DFT results

Q: What does r2SCAN+U give for NiMn$_{2}$TcO$_{6}$ (space group P2$_{1}$/c)?
A: The density ρ is 5.85 g/cc, the energy relative to competing phases is 113 meV/atom and the electronic density of states at the Fermi level N(E$_{F}$) is 0.30 per eV per atom.

Q: What does r2SCAN+rVV10 give for CsVI$_{3}$ (space group P6$_{3}$/mmc)?
A: The density ρ is 4.93 g/cc, the energy relative to competing phases is -31 meV/atom and the cohesive energy E$_{c}$ is 3.28 eV per atom.

Task: estimate the DFT (r2SCAN) result for RbInMo$_{2}$O$_{8}$ (space group P-3m1).
Answer: density ρ 3.83 g/cc, energy relative to competing phases 7 meV/atom and cohesive energy E$_{c}$ 5.23 eV per atom

As measured, K2GeF6 (P-3m1) has a density of 3.32 g/cm³.
Q: What does DFT (r2SCAN) give for trigonal K$_{2}$GeF$_{6}$?
A: The density ρ is 3.50 g/cc and the cohesive energy E$_{c}$ is 4.21 eV per atom.